Simulation summary

According to DFT (LDA), GaAlSb2 (Cm) has an E_f of -0.1 eV per atom.
At the DFT (r2SCAN) level, Cd2TeS (No. 123) shows a C44 of 27.98 GPa, a polycrystalline Poisson's ratio ν (Hill average) of 0.296, a longitudinal sound velocity v_l (polycrystalline) of 4.016 km/s, a transverse acoustic velocity v_T in polycrystalline form of 2.161 km/s and an elastic-constant Debye temperature T_D of 247.3 K.
At the DFT-PBE level, cubic BaZrO3 (Pm-3m) (-1% uniaxial strain along [111]) shows an E_strain of 1.117 meV/atom and an axial stress under uniaxial loading (tensile positive) of -2.179 GPa.
According to DFT-PBE, CaZrO3 (calcium zirconate) (No. 148) has a CBM effective mass of 1.92 m_0.
According to PET-OMAD-S (machine-learned potential), VTaN2 (No. 156) has a C44 of 41.72 GPa.
According to PET-MAD-S 1.6 (machine-learned potential), Cd2SSe (P4/mmm) (-1% biaxial strain in the (001) plane) has an average volume per atom of 21 Å3/atom.
According to PBE+D3(BJ), AlB3N3As (No. 156) (under 2 GPa) has a D(E) averaged from about 0.2 eV below to about 0.2 eV above E_F of 0.193 states/eV per atom.
According to DFT (r2SCAN), antifluorite rubidium sulfide (No. 225) (under 2 GPa) has a computed band-gap energy of 2.6 eV.
At the DFT-PBE level, Ga2Al3P5 (I-4m2) (remark: without LO-TO splitting) shows a highest-frequency Γ mode without LO–TO splitting of 458 cm⁻¹.
At the DFT-PBEsol level, BiLiCa (No. 129) shows an average volume per atom of 26 Å3/atom.
According to r2SCAN+SOC, HfTi2N3 (P2/m) has a D(E) averaged from about 0.4 eV below to about 0.4 eV above E_F of 0.399 states/eV per atom.
In experiments on unstrained Ta2O5 (phase not stated), the electronic permittivity is 4.84 (from refractive index squared) and the refractive index is 2.24 (single crystal, at 514.5 nm). According to revPBE, Ta2O5 (Cmmm) (+2.25% biaxial strain in the (001) plane) has a lowest optical-branch frequency at the BZ center (negative for an imaginary mode) of -119.8 cm⁻¹, an average electronic part of the relative permittivity of 5.388 and a static refractive index n(0) averaged over directions of 2.321.
At the DFT (r2SCAN) level, NiPdSi2 (No. 26) ((100) plane strained biaxially by -3%) shows a D(E) averaged from about 0.2 eV below to about 0.2 eV above E_F of 0.222 states/eV per atom.
At the DFT-PBE level, a sheet of Sn2SiGeSe8 (isotropic in-plane strain of +4.8%) shows a ⟨d_NN⟩ of 2.614 Å, a z_max − z_min of the atomic positions of 3.001 Å, a distance from tin to the closest atom in its first coordination shell of 2.760 Å and a distance from Sn to its farthest first-shell neighbor of 2.796 Å.
According to PET-MAD-S 1.6 (machine-learned potential), AlGaP2 (No. 31) has an average volume per atom of 20 Å3/atom.
In experiments on SiO2 (phase not stated), the band gap is 9.0 eV (indirect). According to HSE06@PBE, SiO2 (silica) (No. 5) has a computed band-gap energy of 7.6 eV.